First-principles data

- Pd3Au4Cu (C2/m), (010) face, 4.0-Å-thick slab: DFT (LDA) average DOS within approximately ±0.2 eV of the Fermi level 0.686 states/eV per atom
- Fe2CoGe (P4/mmm), neutral vacancy on the cobalt sublattice, supercell size: 32 atoms: DFT-PBEsol average nearest-neighbor outward relaxation at the defect site -0.020 Å, maximum atomic displacement in the host lattice 0.042 Å
- Y8SiSe3S4 (R-3m), neutral vacancy on the sulfur sublattice (site 1 of 2), supercell size: 32 atoms: DFT (LDA) average DOS within approximately ±0.4 eV of the Fermi level 0.396 states/eV per atom
- ZrNi2Si2 (I4/mmm), Fe substituting for Ni, 1 in 10: DFT (LDA) average DOS within approximately ±0.4 eV of the Fermi level 0.613 states/eV per atom
- YLuSc2Ta4O16 (C2): MACE-MPA-0 (machine-learned potential) volume 12 Å^3/atom
- Ti3Se4 (P6_3/m): BEEF-vdW (remark: doubtful: the average over energy may be far from the value at the Fermi level itself, and can even change the other way) average DOS within approximately ±0.4 eV of the Fermi level 0.647 states/eV per atom
- GaBAs2 (P3m1), neutral As vacancy (next to 3 B and 1 Ga), 36-atom cell, from the pure elements: rMS-RPBEl (remark: doubtful) E_form 1.1 eV
- Sr2PbGe2 (Cmmm), neutral antisite germanium on the lead sublattice, supercell size: 30 atoms: DFT-PBEsol average DOS within approximately ±0.4 eV of the Fermi level 0.408 states/eV per atom
- NbV2 (P63/mmc), Mo substituting for V (6-fold site), 12.5% Mo: LDA (VWN) average DOS within approximately ±0.4 eV of the Fermi level 0.912 states/eV per atom
- Sc2Pt3Sn (P-3m1), (10-10) face, 8.0-Å-thick slab: DFT-r2SCAN specific surface energy 1.2 J/m^2
- Ba2SnTe3 (P-1), iodine substitutional on tellurium (5-fold site), 1 of 18 replaced: DFT-r2SCAN (remark: doubtful: a label or description may not fit the structure that was computed) average distance from the impurity site to its closest neighbour 3.515 Å
- Ga4BAs5 (I-4), Ge substituting for As (next to 4 Ga), 1 in 15: AM05 (remark: doubtful: it includes the strain energy of another functional's geometry) substitution energy E_sub 1.3 eV
- CsKO (C2/m), (001) face, 20.3-Å-thick slab: GAM ionization energy 2.0 eV
- Cs2YbBr3Cl (Immm): DFT-HSE06 mixing energy relative to Cs2YbCl4 and Cs2YbBr4 in the I4/mmm structure -10.63 meV per atom
- LaCu2SnSb, (110)-cut slab, approximately 9 Å in thickness, {100}-oriented in the parent tetragonal frame, gold in place of the outermost copper: DFT-PBEsol work function φ 4.0 eV
- WMo3Se3Te5 (P1), S substituting for Te (site 2 of 5), 1 in 10: rVV10 (remark: doubtful: it relaxed to a cell whose proportions differ from the given one's by over 8%) substitution energy E_sub -1.2 eV
- hexagonal close-packed barium, (10-10) face, 3.8-Å-thick slab: DFT-PBEsol specific surface energy 0.4 J/m^2
- In8PAs7 (Cm), S substituting for As (site 4 of 7), 1 in 21: DFT-HSE06 calculated width of the largest electronic gap close to EF 0.226 eV, calculated energy of the lowest unoccupied state relative to the highest occupied state 0.000 eV
- BaPb2 (Pnma): DFT-PBEsol E_form -0.5 eV atom⁻¹
- Sr2ZnAl3 (Cm), (010) face, 11.7-Å-thick slab: vdW-DF-cx (remark: doubtful: it includes the strain energy of another functional's geometry) specific surface energy 1.0 J/m^2
- ferruccite (NaBF4) (Cmcm), (100) surface, 10.2 Å film: r2SCAN+D4 ionization energy 9.9 eV
- Y3AuAl3Si2 (P-62m), (10-10) face, 17.9-Å-thick slab: r2SCAN+SOC work function φ 2.8 eV
- Sc4Co2Au, (0001)-cut slab, thickness ≈ 14 Å, indices referred to the ordered cell: WC average DOS within approximately ±0.2 eV of the Fermi level 0.664 states/eV per atom
- In6PAsSb4 (P1), Sn substituting for Sb (site 3 of 4), 1 in 8: SevenNet-l3i5+D3(BJ) (machine-learned potential) substitution energy E_sub 0.4 eV
- AuCu8 (I4/mmm), (101) face, 9.9-Å-thick slab: PBEsol+D3(BJ) work function φ 4.6 eV
- rhombohedral molybdenum diboride: HISS average DOS within approximately ±0.4 eV of the Fermi level 0.234 states/eV per atom
- In2Si2O7 (Fd-3m), Hg substituting for In, 1 in 8: mBJ cell spin magnetic moment 1 Bohr magnetons, highest spin moment of any atom 0.169 Bohr magnetons
- Ti5WMn4 (P4/mmm), (110) face, 4.2-Å-thick slab: DFT-r2SCAN (remark: doubtful) specific surface energy 1.8 J/m^2
- W2TiSi2C5 (R3m), indium substitutional on silicon (site 2 of 2), 1 of 8 replaced: DFT-PBEsol average DOS within approximately ±0.4 eV of the Fermi level 0.378 states/eV per atom
- CuAlSSe (Ama2): PET-MAD-S 1.6 (machine-learned potential) bulk modulus B0 71 GPa
- RbIrTe2 (R-3m), (11-20) face, 8.2-Å-thick slab: SCAN E_vac − E_CBM 3.0 eV
- powellite (calcium molybdate), palladium substitutional on molybdenum, 1 of 4 replaced: DFT-HSE06 calculated energy of the lowest unoccupied state relative to the highest occupied state 2.247 eV